DFT results

With r2SCAN meta-GGA, we obtain for Li3PaSn2Se6 (space group C2/m) an electron DOS effective mass of 19 m0, an effective density of states in the conduction band at 300 K of 2.1e+21 cm^-3, a CB1–CB2 separation of 0.08 eV, a hole effective mass mh* of 0.50 m0, a valence band DOS mass of 0.75 m0 and a valence-band effective DOS at 300 K of 1.6e+19 cm^-3.
Calculations on Nd2NCl3 (space group Pbcn) with r2SCAN meta-GGA yield an electron DOS effective mass of 0.98 m0, an effective density of states in the conduction band at 300 K of 2.4e+19 cm^-3, a CB1–CB2 separation of 0.13 eV, a hole effective mass mh* of 2.9 m0, a valence band DOS mass of 4.5 m0 and a valence-band effective DOS at 300 K of 2.4e+20 cm^-3.
With r2SCAN+rVV10, we obtain for C21H19N3O4 (space group P1) an electron DOS effective mass of 7.0 m0, an effective density of states in the conduction band at 300 K of 4.7e+20 cm^-3, a CB1–CB2 separation of 0.02 eV, a hole effective mass mh* of 12 m0, a valence band DOS mass of 10 m0 and a valence-band effective DOS at 300 K of 8e+20 cm^-3.
Calculations on LuAl3C3 (space group P63/mmc) with r2SCAN meta-GGA yield an electron DOS effective mass of 0.85 m0, an effective density of states in the conduction band at 300 K of 2e+19 cm^-3, a CB1–CB2 separation of 0.16 eV, a hole effective mass mh* of 0.36 m0, a valence band DOS mass of 0.52 m0 and a valence-band effective DOS at 300 K of 9.4e+18 cm^-3.
With r2SCAN meta-GGA, we obtain for CuSi2P3 (space group Cc) an electron DOS effective mass of 0.82 m0, an effective density of states in the conduction band at 300 K of 1.9e+19 cm^-3, a CB1–CB2 separation of 0.66 eV, a hole effective mass mh* of 0.55 m0, a valence band DOS mass of 1.4 m0 and a valence-band effective DOS at 300 K of 4e+19 cm^-3.
With r2SCAN meta-GGA, we obtain for TlNpO4 (space group C2/c) an electron DOS effective mass of 39 m0, an effective density of states in the conduction band at 300 K of 6.1e+21 cm^-3, a CB1–CB2 separation of 0.00 eV, a hole effective mass mh* of 2.9 m0, a valence band DOS mass of 4.7 m0 and a valence-band effective DOS at 300 K of 2.5e+20 cm^-3.
Calculations on C5H8N2O4S (space group P21/c) with r2SCAN+rVV10 yield an electron DOS effective mass of 12 m0, an effective density of states in the conduction band at 300 K of 1.1e+21 cm^-3, a CB1–CB2 separation of 0.00 eV, a hole effective mass mh* of 8.6 m0, a valence band DOS mass of 6.3 m0 and a valence-band effective DOS at 300 K of 3.9e+20 cm^-3.
Calculations on NiMoO4 (space group Cmcm) with r2SCAN+U yield an electron DOS effective mass of 13 m0, an effective density of states in the conduction band at 300 K of 1.1e+21 cm^-3, a separation between the lowest conduction band and the next one of the same spin of 0.00 eV, a hole effective mass mh* of 2.9 m0, a valence band DOS mass of 2.7 m0 and a valence-band effective DOS at 300 K of 1.1e+20 cm^-3.
With r2SCAN+rVV10, we obtain for TlAg2SbCl6 (space group R-3) an electron DOS effective mass of 3.2 m0, an effective density of states in the conduction band at 300 K of 1.5e+20 cm^-3, a CB1–CB2 separation of 0.49 eV, a hole effective mass mh* of 2.8 m0, a valence band DOS mass of 4.4 m0 and a valence-band effective DOS at 300 K of 2.3e+20 cm^-3.
Calculations on C10H8CdClN3S (space group P-1) with r2SCAN+rVV10 yield an electron DOS effective mass of 3.8 m0, an effective density of states in the conduction band at 300 K of 1.9e+20 cm^-3, a CB1–CB2 separation of 0.60 eV, a hole effective mass mh* of 8.4 m0, a valence band DOS mass of 9.6 m0 and a valence-band effective DOS at 300 K of 7.4e+20 cm^-3.
Calculations on C16H10BrFO (space group P-1) with r2SCAN+rVV10 yield an electron DOS effective mass of 9.5 m0, an effective density of states in the conduction band at 300 K of 7.3e+20 cm^-3, a CB1–CB2 separation of 0.02 eV, a hole effective mass mh* of 9.9 m0, a valence band DOS mass of 10 m0 and a valence-band effective DOS at 300 K of 7.9e+20 cm^-3.
Calculations on C22H18N2O4 (space group P-1) with r2SCAN+rVV10 yield an electron DOS effective mass of 7.9 m0, an effective density of states in the conduction band at 300 K of 5.6e+20 cm^-3, a CB1–CB2 separation of 0.25 eV, a hole effective mass mh* of 3.2 m0, a valence band DOS mass of 5.9 m0 and a valence-band effective DOS at 300 K of 3.6e+20 cm^-3.
With r2SCAN+rVV10, we obtain for Tl2CuHgBr6 (space group C2/m) an electron DOS effective mass of 9.5 m0, an effective density of states in the conduction band at 300 K of 7.3e+20 cm^-3, a separation between the lowest conduction band and the next one of the same spin of 1.39 eV, a hole effective mass mh* of 3.4 m0, a valence band DOS mass of 4.3 m0 and a valence-band effective DOS at 300 K of 2.3e+20 cm^-3.
Calculations on Tl2HgNpI6 (space group R3) with r2SCAN+rVV10 yield an electron DOS effective mass of 11 m0, an effective density of states in the conduction band at 300 K of 8.9e+20 cm^-3, a separation between the lowest conduction band and the next one of the same spin of 0.01 eV, an exchange splitting between the conduction band minima of the two spin channels of 0.78 eV, a hole effective mass mh* of 1.7 m0 and a valence band DOS mass of 0.88 m0.
Calculations on Bi3NbO7 (space group P-1) with r2SCAN meta-GGA yield an electron DOS effective mass of 2.7 m0, an effective density of states in the conduction band at 300 K of 1.1e+20 cm^-3, a CB1–CB2 separation of 0.23 eV, a hole effective mass mh* of 1.1 m0, a valence band DOS mass of 1.4 m0 and a valence-band effective DOS at 300 K of 4e+19 cm^-3.
Calculations on C17H15N2O3P (space group P-1) with r2SCAN+rVV10 yield an electron DOS effective mass of 7.6 m0, an effective density of states in the conduction band at 300 K of 5.2e+20 cm^-3, a CB1–CB2 separation of 0.03 eV, a valence band DOS mass of 14 m0, a valence-band effective DOS at 300 K of 1.3e+21 cm^-3 and an energy offset between the first and second valence bands of 0.04 eV.
With r2SCAN+rVV10, we obtain for AgInTe2 (space group I-42d) an electron DOS effective mass of 0.069 m0, an effective density of states in the conduction band at 300 K of 4.5e+17 cm^-3, a CB1–CB2 separation of 1.48 eV, a hole effective mass mh* of 0.46 m0, a valence band DOS mass of 0.56 m0 and a valence-band effective DOS at 300 K of 1.1e+19 cm^-3.
With r2SCAN+U+rVV10, we obtain for WF5 (space group C2/c) an electron DOS effective mass of 8.3 m0, an effective density of states in the conduction band at 300 K of 6e+20 cm^-3, a separation between the lowest conduction band and the next one of the same spin of 0.45 eV, an exchange splitting between the conduction band minima of the two spin channels of 0.46 eV, a hole effective mass mh* of 8.0 m0 and a valence band DOS mass of 10 m0.
Calculations on TlAgPuS3 (space group Cmcm) with r2SCAN meta-GGA yield an electron DOS effective mass of 5.7 m0, an effective density of states in the conduction band at 300 K of 3.4e+20 cm^-3, a separation between the lowest conduction band and the next one of the same spin of 0.00 eV, an exchange splitting between the conduction band minima of the two spin channels of 1.19 eV, a hole effective mass mh* of 1.6 m0 and a valence band DOS mass of 1.1 m0.
With r2SCAN+rVV10, we obtain for C11H11N9O3 (space group P-1) an electron DOS effective mass of 5.7 m0, an effective density of states in the conduction band at 300 K of 3.4e+20 cm^-3, a CB1–CB2 separation of 0.13 eV, a hole effective mass mh* of 7.6 m0, a valence band DOS mass of 6.8 m0 and a valence-band effective DOS at 300 K of 4.5e+20 cm^-3.
Calculations on SrCa2SnSe4 (space group P2/m) with r2SCAN+rVV10 yield an electron DOS effective mass of 0.49 m0, an effective density of states in the conduction band at 300 K of 8.7e+18 cm^-3, a CB1–CB2 separation of 0.03 eV, a hole effective mass mh* of 0.82 m0, a valence band DOS mass of 1.1 m0 and a valence-band effective DOS at 300 K of 2.8e+19 cm^-3.
Calculations on TlCuFeSe2 (space group I-4m2) with r2SCAN meta-GGA yield an electron DOS effective mass of 2.6 m0, an effective density of states in the conduction band at 300 K of 1.1e+20 cm^-3, a separation between the lowest conduction band and the next one of the same spin of 0.28 eV, a hole effective mass mh* of 1.7 m0, a valence band DOS mass of 1.8 m0 and a valence-band effective DOS at 300 K of 6.1e+19 cm^-3.
Calculations on YMo16O44 (space group P1) with r2SCAN+U yield an electron DOS effective mass of 2.7 m0, an effective density of states in the conduction band at 300 K of 1.1e+20 cm^-3, a separation between the lowest conduction band and the next one of the same spin of 0.04 eV, an exchange splitting between the conduction band minima of the two spin channels of 0.07 eV, a hole effective mass mh* of 5.7 m0 and a valence band DOS mass of 3.5 m0.
With r2SCAN+rVV10, we obtain for KCaRhCl6 (space group P-31c) an electron DOS effective mass of 23 m0, an effective density of states in the conduction band at 300 K of 2.7e+21 cm^-3, a CB1–CB2 separation of 0.00 eV, a hole effective mass mh* of 7.3 m0, a valence band DOS mass of 17 m0 and a valence-band effective DOS at 300 K of 1.7e+21 cm^-3.
With r2SCAN meta-GGA, we obtain for Ca2HgOsO6 (space group R3) an electron DOS effective mass of 6.9 m0, an effective density of states in the conduction band at 300 K of 4.5e+20 cm^-3, a separation between the lowest conduction band and the next one of the same spin of 0.42 eV, a hole effective mass mh* of 8.0 m0, a valence band DOS mass of 9.8 m0 and a valence-band effective DOS at 300 K of 7.7e+20 cm^-3.
Calculations on Ba2OsOF6 (space group Cc) with r2SCAN meta-GGA yield an electron DOS effective mass of 5.6 m0, an effective density of states in the conduction band at 300 K of 3.3e+20 cm^-3, a separation between the lowest conduction band and the next one of the same spin of 0.07 eV, a hole effective mass mh* of 4.1 m0, a valence band DOS mass of 16 m0 and a valence-band effective DOS at 300 K of 1.6e+21 cm^-3.
Calculations on Ca10V3O12(PO4)3F2 (space group P-6) with r2SCAN meta-GGA yield an electron DOS effective mass of 26 m0, an effective density of states in the conduction band at 300 K of 3.3e+21 cm^-3, a CB1–CB2 separation of 0.00 eV, a valence band DOS mass of 19 m0, a valence-band effective DOS at 300 K of 2.1e+21 cm^-3 and an energy offset between the first and second valence bands of 0.06 eV.
With r2SCAN meta-GGA, we obtain for Ca2H3I (space group P-3m1) an electron DOS effective mass of 2.5 m0, an effective density of states in the conduction band at 300 K of 9.7e+19 cm^-3, a CB1–CB2 separation of 0.00 eV, a hole effective mass mh* of 0.31 m0, a valence band DOS mass of 0.47 m0 and a valence-band effective DOS at 300 K of 8.2e+18 cm^-3.
With r2SCAN+U, we obtain for BaYFe2O5 (space group P4/mmm) an electron DOS effective mass of 8.8 m0, an effective density of states in the conduction band at 300 K of 6.6e+20 cm^-3, a separation between the lowest conduction band and the next one of the same spin of 0.47 eV, a hole effective mass mh* of 1.6 m0, a valence band DOS mass of 6.4 m0 and a valence-band effective DOS at 300 K of 4.1e+20 cm^-3.
Calculations on C11H13ClN2O (space group P-1) with r2SCAN+rVV10 yield an electron DOS effective mass of 8.5 m0, an effective density of states in the conduction band at 300 K of 6.2e+20 cm^-3, a CB1–CB2 separation of 0.27 eV, a hole effective mass mh* of 9.1 m0, a valence band DOS mass of 7.3 m0 and a valence-band effective DOS at 300 K of 5e+20 cm^-3.
Calculations on CsPbErBr6 (space group P312) with r2SCAN+rVV10 yield an electron DOS effective mass of 2.1 m0, an effective density of states in the conduction band at 300 K of 7.8e+19 cm^-3, a CB1–CB2 separation of 0.13 eV, a hole effective mass mh* of 6.0 m0, a valence band DOS mass of 6.0 m0 and a valence-band effective DOS at 300 K of 3.7e+20 cm^-3.
Calculations on SrCaCdBi2 (space group Cmc21) with r2SCAN+rVV10 yield an electron DOS effective mass of 0.067 m0, an effective density of states in the conduction band at 300 K of 4.3e+17 cm^-3, a CB1–CB2 separation of 0.48 eV, a hole effective mass mh* of 0.17 m0, a valence band DOS mass of 0.33 m0 and a valence-band effective DOS at 300 K of 4.7e+18 cm^-3.